First-principles data

* KLiZnO2 in C2/m, +3.6% strain along the [001] axis, no transverse cell relaxation: PBEsol calculated band gap 2.20 eV